Simulation summary

compound & symmetry & functional & formation energy [eV/atom] & experimental value \\
\hline
Li3ThSnAs3 & R-3m & r2SCAN+rVV10 & -0.9 & - \\
Sr8Ca7CrO16 & P-1 & r2SCAN0 & -2.9 & - \\
Ni3Ga2Ge3O12 & C2/m & HSE06 & -1.7 & - \\
CdGa4Sb4Se & R3m & r2SCAN+rVV10 & -0.3 & - \\
TiS2 & P63/mmc & optB86b-vdW & -1.3 & TiS2 (hexagonal, P-3m1): formation enthalpy -407.1 kJ/mol (298 K) \\
MgSnF6 & R-3 & r2SCAN+rVV10 & -3.2 & - \\
Y2CoSiI2 & R3m & r2SCAN & -1.1 & - \\
MgTiN2 & Fd-3m & r2SCAN & -1.6 & - \\
TlAl7P8S32 & P2 & HSE06+D3 & -0.6 & - \\
BeReON2H & Pm & r2SCAN+rVV10 & -1.2 & - \\
Fe2VGa & Fm-3m & r2SCAN & -0.2 & - \\
skutterudite CoAs3 & - & r2SCAN+rVV10 & -0.3 & - \\
Ag12Ti5SnS18 & P21 & r2SCAN+rVV10 & -0.7 & - \\
Zr2CuSi2PSe & P4/nmm & r2SCAN & -1.0 & - \\
Ta7Ni6 & R-3m & r2SCAN & -0.3 & - \\
KTaW6Si6N18 & C2/m & r2SCAN & -1.0 & - \\